r2SCAN gives CaRh2GaSi (space group I4mm) an electronic density of states near the Fermi level (within about 0.2 eV) of 0.392 states/eV per atom.
MS-B86bl gives Sr3Al3SiGeNbO14 (space group P3) (remark: doubtful: the cell isn't fully relaxed) an orientationally averaged effective hole mass (harmonic average) of 2.926 mₑ and a mixing energy relative to Sr3Al3Ge2NbO14 and Sr3Al3Si2NbO14 in the P321 structure of 0.225 meV/atom.
PET-MAD-S 1.6 (machine-learned potential) gives KHBr2 (space group I4/mcm) a compression modulus of 14 GPa.
B1WC gives a neutral Va_Pt center in K2PtTe2 (space group C2/m) (35-atom cell) a computed maximum bandgap in the neighbourhood of the Fermi energy of 0.892 eV.
HISS gives a neutral Va_Cd center (next to 4 S) in Cd2Zn3S3Se2 (space group Imm2) (30-atom cell) (remark: doubtful: the run may have ended in a false, metastable or unconverged electronic or spin state) a computed maximum bandgap in the neighbourhood of the Fermi energy of 2.474 eV, a computed electronic gap between occupied and empty levels of 0.000 eV, a net spin magnetisation per cell of 2 μB and a maximum site-projected spin moment of 0.307 μB.
HSE06 gives a neutral Va_Ge center (4-fold site) in HfGe4SiN8 (space group R3m) (28-atom cell) (remark: doubtful) a computed maximum bandgap in the neighbourhood of the Fermi energy of 1.863 eV, a net spin magnetisation per cell of 0.500 μB and a maximum site-projected spin moment of 0.506 μB.
PBEsol gives a Pd_Ag center (site 3 of 4) in Ba3Ag8 (space group Immm) (12.5% Pd) an electronic density of states near the Fermi level (within about 0.4 eV) of 0.379 states/eV per atom.
MS-PBEl predicts that the (001) surface of Cs2MgCl4 (space group I4/mmm) (8.4 Å film) has an ionisation energy of 5.7 eV.
optPBE-vdW predicts that La2BiTe (space group I41/amd) (remark: without LO-TO splitting) has a highest phonon wavenumber at q = 0 (without LO–TO splitting) of 132 1/cm.
SG4 predicts that a neutral Va_As center (site 1 of 2) in Sn4As3S (space group Cmmm) (32-atom cell) has an electronic density of states near the Fermi level (within about 0.4 eV) of 0.386 states/eV per atom.
PBEsol predicts that the (100) surface plane of In2AlPAs2 (space group I-4m2) (4.2 Å film) has a surface energy γ of 0.6 J m-2.
PBEsol predicts that the (100) surface plane of BaMgAu (space group P4/nmm) (13.4 Å film) has a surface energy γ of 0.7 J m-2.
PBEsol gives a C_P center (4-fold site) in RbZn4P3 (space group R-3m) (1 in 12) (remark: doubtful) a net spin magnetisation per cell of 0.331 μB and a maximum site-projected spin moment of 0.025 μB.
r2SCAN gives CaPtAl (space group P4/nmm) an electronic density of states near the Fermi level (within about 0.2 eV) of 0.501 states/eV per atom.
PBEsol+DMFT gives a (110)-oriented film of Ti2CO (about 8 Å thick, with Mn for the outermost Ti) a largest screened d-shell local moment in the paramagnetic phase of 1.976 μB and a largest equal-time local magnetic moment of any d shell of 2.687 μB.
MS-B86bl gives the (010) surface plane of TiTa2Mo (space group Immm) (6.9 Å film) an electronic density of states near the Fermi level (within about 0.2 eV) of 1.229 states/eV per atom.
HSE06 predicts that the (101) surface plane of Fe2Ir3Zn (space group P4/mmm) (10.4 Å film) has a computed bandgap energy of 0.0 eV.
HSE06 predicts that the (100) surface plane of In4GaP3As2 (space group Imm2) (4.1 Å film) has a computed lowest direct bandgap of 2.375 eV.
PBEsol gives a (101)-oriented film of WGe2 (about 12 Å thick, with As for the outermost Ge) a workfunction of 4.8 eV.
PET-OMat-S (machine-learned potential) gives TaNb2WMo4 (space group P2/m) a compression modulus of 229 GPa.
r2SCAN gives CsInBiH (space group P3m1) (remark: doubtful: the gap is so narrow that the bands may be inverted) an orientationally averaged effective hole mass (harmonic average) of 0.057 mₑ.
HSE06 predicts that the (110) surface of MgSc2Fe (space group P4/mmm) (6.6 Å film) has an electronic density of states near the Fermi level (within about 0.2 eV) of 0.717 states/eV per atom.
HSE06 gives the (10-10) surface of Sc2GeSe (space group R-3m) (6.6 Å film) a workfunction of 3.7 eV.
r2SCAN predicts that the (100) surface plane of KCO2H (space group Cmcm) (5.8 Å film) has an ionisation energy of 7.2 eV.